At the r2SCAN level, orthorhombic BiIn5 (Cmmm) shows a bandgap calculated with spin–orbit coupling (SOC) of 0.00 eV.
At the r2SCAN level, La2Pt4Sn3As (P-4m2) shows a bandgap calculated with spin–orbit coupling (SOC) of 0.00 eV.